transition-state theory on rev-vdW-DF2//r2SCAN+rVV10 (no better than guessing on published processes) run on uncovered W(110) vs. NH2/NH-terminated amorphous Si3N4 (4.3 and 4.3 per nm² respectively), initial uptake of tetrakis(dimethylamido)hafnium after the inhibitor isopropanol (100 Pa; a layer with a one-molecule gap in each cell wherever it stays), precursor supplied at 10 Pa (remark: this method missed its lab check on sticking probabilities; first steps on ideal surfaces, not a film's selectivity; one patch of a glass that a learned potential made; the slab has a lower form; this approach missed its lab check on selectivity; uptake on Si3N4 is rough; uptake on W(110) is rough) finished: log10 of the uptake selectivity for W(110) over Si3N4 (ratio of rates) at 150 °C = -11.2, log10 of the uptake selectivity for W(110) over Si3N4 (ratio of rates) at 250 °C = -9.1, log10 of the uptake selectivity for W(110) over Si3N4 (ratio of rates) at 350 °C = -7.6